Computed values

We ran ωB97M-V//ωB97X-D3(BJ) on gaseous IrCp(CO)(NMe3) (name: carbonyl(cyclopentadienyl)(trimethylamine)iridium) and found that its Ir 5d character of the added electron's orbital in the dissociated anion is 52 %, its C 2p character of the added electron's orbital in the dissociated anion is 37 %, its O 2p character of the added electron's orbital in the dissociated anion is 8 % and its RMS radius of the excess-electron orbital in the fragmented anion is 1.9 Å.